When LuLa3O (space group Pm-3m) is calculated with MACE-MPA-0 (machine-learned potential), the Poisson's ratio (Voigt–Reuss–Hill average) is 0.271, the vL (polycrystal) is 3.644 km s⁻¹, the polycrystalline shear wave velocity is 2.043 km s⁻¹ and the elastic-constant Debye temperature TD is 223.8 K. We ran LDA on Na2LiCoH6 (space group Fm-3m) and found that its Poisson's ratio (Voigt–Reuss–Hill average) is 0.180, its vL (polycrystal) is 6.517 km s⁻¹, its polycrystalline shear wave velocity is 4.070 km s⁻¹ and its elastic-constant Debye temperature TD is 663.5 K. When FeCoIn (space group I4mm, no. 107) is calculated with PBEsol, the Poisson's ratio (Voigt–Reuss–Hill average) is 0.318, the vL (polycrystal) is 4.923 km s⁻¹, the polycrystalline shear wave velocity is 2.546 km s⁻¹ and the elastic-constant Debye temperature TD is 353.8 K. When Rh₇Ag (space group Fm-3m, no. 225) is calculated with r2SCAN, the Poisson's ratio (Voigt–Reuss–Hill average) is 0.289, the vL (polycrystal) is 5.841 km s⁻¹, the polycrystalline shear wave velocity is 3.182 km s⁻¹ and the elastic-constant Debye temperature TD is 437.4 K. When Zr6AgSn (space group Pm-3) is calculated with PBEsol, the Poisson's ratio (Voigt–Reuss–Hill average) is 0.277, the vL (polycrystal) is 4.998 km s⁻¹, the polycrystalline shear wave velocity is 2.776 km s⁻¹ and the elastic-constant Debye temperature TD is 333.7 K. When LiNbRhGa (space group F-43m, no. 216) is calculated with HSE06, the Poisson's ratio (Voigt–Reuss–Hill average) is 0.279, the vL (polycrystal) is 5.987 km s⁻¹, the polycrystalline shear wave velocity is 3.314 km s⁻¹ and the elastic-constant Debye temperature TD is 455.7 K. When Ta₃HfO₈ (space group I4/mmm, no. 139) is calculated with SevenNet-l3i5 (machine-learned potential), the Poisson's ratio (Voigt–Reuss–Hill average) is 0.436. When A15 Ti₃Pt is calculated with r2SCAN, the Poisson's ratio (Voigt–Reuss–Hill average) is 0.347, the vL (polycrystal) is 5.280 km s⁻¹, the polycrystalline shear wave velocity is 2.555 km s⁻¹ and the elastic-constant Debye temperature TD is 340.2 K.